Task: estimate the r²SCAN+rVV10 result for Co₂TeBr₂ (#119).
Answer: incompressibility 23 GPa

Task: estimate the r2SCAN meta-GGA result for CaRu₂Si (#51) (remark: the magnetic order is undecided).
Answer: net magnetic moment μ 0.44 Bohr magnetons per atom

Task: estimate the r2SCAN meta-GGA result for AlO(NO3) (P61).
Answer: average volume per atom 14.8 Å3/atom

Task: estimate the HSE06 hybrid DFT result for FeRuO₄ (#109).
Answer: average altermagnetic spin splitting (HSE06) 0.116 eV